Task: estimate the r2SCAN result for V_Ta⁰ (10-fold site) in Ta3TiSi8 in #21 (24 atoms per supercell).
Answer: mean outward shift of the defect site's first shell of neighbours -0.067 Å and largest shift of a host atom 0.213 Å

Q: What does PBEsol give for Ge_Si⁰ (site 5 of 7) in Ge2Si7C in #8 (30 atoms per supercell)?
A: The mean outward shift of the defect site's first shell of neighbours is 0.092 Å and the largest shift of a host atom is 0.117 Å.

Q: What does PBE give for V_N⁰ (site 2 of 4) in In3GaN4 in #156 (32 atoms per supercell)?
A: The mean outward shift of the defect site's first shell of neighbours is -0.057 Å and the largest shift of a host atom is 0.075 Å.

Q: What does PBE+D3(BJ) give for V_Mo⁰ in WMoS4 in #160 (24 atoms per supercell)?
A: The mean outward shift of the defect site's first shell of neighbours is -0.017 Å and the largest shift of a host atom is 0.036 Å.

Q: What does PBE give for a neutral O vacancy (site 6 of 6) in BaPbS2O8 in Pmc21 (24-atom cell)?
A: The mean outward shift of the defect site's first shell of neighbours is -0.186 Å and the largest shift of a host atom is 0.314 Å.

Task: estimate the PBE result for a neutral Cu vacancy in RuCuAl in Fmmm (24-atom cell).
Answer: mean outward shift of the defect site's first shell of neighbours -0.083 Å and largest shift of a host atom 0.156 Å

Q: What does PBEsol give for V_Ge⁰ in β-Ge3N4 (28 atoms per supercell)?
A: The mean outward shift of the defect site's first shell of neighbours is 0.022 Å and the largest shift of a host atom is 0.238 Å.

Task: estimate the PBEsol result for a neutral Ta-on-Si antisite (site 2 of 2) in YSi2TaO8 in I-4m2 (36-atom cell).
Answer: mean outward shift of the defect site's first shell of neighbours 0.169 Å and largest shift of a host atom 0.181 Å